Calculations on diffusion of interstitial Cr in Ta (#136) with PBEsol on r2SCAN geometries (remark: the same calculation in r2SCAN missed its lab check) yield an energy of the highest transition state relative to the substitutional impurity of 3.57 eV. Calculations on one Ne atom in a-MgSiO<sub>3</sub> (at one cell's lowest site, centred 2.51 Å from the nearest atom of the undisturbed glass, closest contact Ne to Mg 2.49 Å) with r2SCAN+rVV10 (remark: not checked against measurements; a learned potential made the glass; bonds of the glass change) yield an incorporation energy relative to the isolated gas species (negative if bound) of -0.13 eV and a ZPE correction to E<sub>sol</sub> of 0.02 eV. With ωB97X-D3(BJ), we obtain for the metathesis reaction MoO<sub>2</sub>(C<sub>2</sub>H<sub>5</sub>)Cl + Zn(C<sub>2</sub>H<sub>5</sub>)<sub>2</sub> → MoO<sub>2</sub>(C<sub>2</sub>H<sub>5</sub>)<sub>2</sub> + Zn(C<sub>2</sub>H<sub>5</sub>)Cl in the gas phase a r(Mo–Cl) of the reacting bond in the first reactant of 2.26 angstrom, a BO_Mayer(Mo–Cl) of the reacting bond in reactant 1 of 0.98, a q(Mo) (Hirshfeld, reactant 1) of 0.88 e, a bond distance d(Zn–C) (reactant 2, reacting bond) of 1.96 angstrom, a BO_Mayer(Zn–C) of the reacting bond in reactant 2 of 0.97 and a Hirshfeld atomic charge q(Zn) in the second reactant of 0.48 e. Calculations on a C atom (in C2H6In; bonded to 3 H and In; one of 2 alike) of the adsorbed product of the step O-H* + InMe3 → O-InMe2* + CH4 on GaN(0001) with its top Ga layer fully capped by OH and H<sub>2</sub>O in a 3:1 ratio (coverage 0.95 per nm²) with PBEsol ΔSCF on r2SCAN+rVV10 geometries (remark: not checked against measurements; the slab has an unscreened polarization field; the surface is metastable, as it has a lower form; the product may have lower forms) yield a ΔBE(C 1s) vs. C bonded to 3 H and In in InMe3(g) of -0.81 eV. With transition-state theory on r2SCAN+rVV10, we obtain for the etch step (*Si)SiCl3 + Cl(g) → *Si• + SiCl4(g) (Cl• breaking the last Si-Si back bond; once the site has reacted with 2 HCl) on H-terminated Si(100)-(2×1), one H per dimer atom (1.18 nm² cell) (remark: this method missed its lab check on barriers; a barrierless path may exist; semilocal DFT tends to lower or remove radicals' barriers; the path was followed in a higher electronic state; without the halogen atom's spin-orbit coupling) a log10 of the pseudo-first-order rate constant in s⁻¹ per free site, from the gas at 1 Torr and 250 °C of 4.8 and a log10 of the pseudo-first-order rate constant in s⁻¹ per free site, from the gas at 1 Torr and 600 °C of 4.7. Calculations on the reaction AsH2C(CH3)3(g) → AsHC(CH3)3* + H* (dissociative adsorption) at the two atoms of one dimer (bare As and bare As) on clean (001) surface of GaAs in the β2(2×4) structure (the dimer is a top one, 2.55 nm² cell) with transition-state theory on HSE06-D3(BJ)//r2SCAN+rVV10 (remark: r2SCAN+rVV10 missed its lab check on barriers; a higher saddle may lie on the way; the adsorbed state is at another site) yield a common logarithm of the rate constant in s⁻¹ for the adsorbed reactant to cross the barrier at 400 °C of -8.3, a common logarithm of the rate constant in s⁻¹ for the adsorbed reactant to cross the barrier at 550 °C of -4.3 and a common logarithm of the rate constant in s⁻¹ for the adsorbed reactant to cross the barrier at 700 °C of -1.5. With r2SCAN+rVV10, we obtain for the band of the O-H stretch of hydrogen-bonded OH bonded to two Hf (the lower in wavenumber of 2 such; one mode per cell) at the reacting site after the step O-H* + MoF6 → O-MoF5* + HF on hydroxylated (-111)-oriented monoclinic HfO<sub>2</sub> surface with 2.3 × 10¹⁴ terminal and 2.3 × 10¹⁴ bridging OH per cm² (1.3 nm² cell) (remark: such values missed their lab check in r2SCAN+rVV10; other bonds also changed, which the equation doesn't show; the product may have lower forms; rough for a hydrogen-bonded group) an anharmonic vibrational frequency in the Morse approximation of 2910 cm⁻¹. With r2SCAN+rVV10//rev-vdW-DF2, we obtain for NH<sub>3</sub>* → NH<sub>2</sub>* + H* on Ru(0001) with 1.3 hfac ligands per nm² preadsorbed (1.59 nm² cell, hfac: hexafluoroacetylacetonate) (remark: the same calculation in rev-vdW-DF2 missed its lab check on clean surfaces' barriers; any barrier to entering the layer is left out) an energy of the activated complex relative to the reactant in the gas phase of -0.10 eV. Calculations on the C_O-H complex near the amorphous Al<sub>2</sub>O<sub>3</sub>/bixbyite In<sub>2</sub>O<sub>3</sub>(001) interface (0.4 Å into the amorphous Al2O3 from interface 1) with DFT (r2SCAN) (remark: one site in one model; one charge is only metastable; includes a wider rearrangement of the stack; the same calculation in HSE06 missed its lab check) yield a (+3/+2) charge-transition level measured from the valence-band top of bixbyite In<sub>2</sub>O<sub>3</sub> of 2.02 eV and a (+2/+1) charge-transition level measured from the valence-band top of bixbyite In<sub>2</sub>O<sub>3</sub> of 2.06 eV. With r2SCAN ΔSCF on r2SCAN+rVV10 geometries, we obtain for a C atom (in C2H5; bonded to 3 H and C) of reacted ZnEt2 (split into C2H5Zn (on Ga and O) and C2H5 (on Ga)) on bare β-Ga2O3(010) (coverage 0.73 per nm²) (remark: its lab check passed, but had no case like this; the surface is metastable, as it has a lower form; other products may be lower) a C 1s binding energy (referenced to the vacuum level of the adsorbate-free surface, calibrated to one measured line) of 290.58 eV. Calculations on dissociation of adsorbed SiH<sub>3</sub>CH<sub>3</sub> into SiH<sub>2</sub>CH<sub>3</sub>* and H* on Si-terminated TaSi<sub>2</sub>(10-12) bearing 7.9 CH<sub>3</sub> per nm² (1.53 nm² cell) with harmonic transition-state theory on RPBE//rev-vdW-DF2 (remark: the layer has a lower arrangement that the search missed; the surface itself rearranges; counts from the reactant's rearranged layer; the top may be too high, as its layer is in a higher form than the reactant's; only an estimate, as no saddle converged) yield a log10(reaction probability per collision from the gas) at 300 °C, site blocking by the layer ignored of -14.6. With rev-vdW-DF2, we obtain for Mg substituting for one Ti atom at a depth of 1.1 Å in Si/Ti-terminated Ti<sub>5</sub>Si<sub>3</sub>(0001) (remark: this method missed its lab check on pure metals) a substitutional formation energy E<sub>form</sub> (Mg supplied by solid magnesium, Ti removed to solid titanium) of 1.53 eV and a segregation energy relative to the equivalent site 3.8 Å below the surface (negative if this site is favored) of -0.07 eV. With G0W0@ωB97X-D3(BJ)//ωB97X-D3(BJ), we obtain for gaseous PH2(NH2) (name: aminophosphine) (remark: not checked against measurements) a negative of the energy of occupied level 6 relative to vacuum, counted from the highest, degenerate levels grouped of 20.4 eV and a negative of the energy of occupied level 7 relative to vacuum, counted from the highest, degenerate levels grouped of 27.6 eV. With DFT (r2SCAN), we obtain for an O atom (bonded to 1 In and 2 Ga; to 1 In, 2 Ga and 1 Zn without the defect; 1.79 Å from the defect) at interstitial H (charge +1; as a hydroxyl; nearest metals Zn at 2.3 Å, Zn at 2.4 Å, Ga at 2.8 Å, Zn at 3.1 Å and Ga at 3.2 Å) in amorphous In-Ga-Zn oxide (In:Ga:Zn = 1:1:2) (remark: not checked against measurements; a learned potential made the glass; without the cell's charged background, about 0.2 eV higher per unit of positive charge; with the core hole its sign may differ) an initial-state O 1s core-level shift (CLS) from the mean O binding energy in the defect-free film of -0.06 eV and a defect-induced initial-state shift in the O 1s binding energy of the same atom of -0.26 eV. With r2SCAN+rVV10 on r2SCAN geometries, we obtain for Ag interstitial in hydrogenated amorphous silicon carbonitride (a-SiCN:H, 39 at.% H) (mean over cells' lowest sites) (remark: not checked against measurements; the glass is a bond-switching model; charge or spin leaves the guest in some cells; inside a band) a charge-state transition level (2+/+) referenced to the VBM of -0.49 eV. With ωB97M-V//r2SCAN+rVV10, we obtain for the reaction Hf-N-H* + TiCl4 → Hf-N-TiCl3* + HCl (next cycle's ligand exchange; following N-H* + HfCl4 → N-HfCl3* + HCl and then N-HfCl3* + NH3 → N-HfCl2(NH2)* + HCl and then N-HfCl2(NH2)* + NH3 → N-HfCl(NH2)2* + HCl and then N-HfCl(NH2)2* + NH3 → N-Hf(NH2)3* + HCl; the grafted Hf is bonded to one N and two NH2 of the surface) on β-Si3N4(0001) with 6.0 NH2 and 6.0 NH per nm² (1.50 nm² cell) (remark: r2SCAN+rVV10 missed its lab check on barriers; a higher saddle may lie on the way; a lower path may exist; the saddle covers only a later part of the step; the saddle may be that of another motion) an energy barrier measured from the start of the path of 0.95 eV, an apparent activation energy (TS relative to the separated reactants) of -1.44 eV and an overall activation energy, largest rise from any state to a later one, with desorption included of 1.26 eV.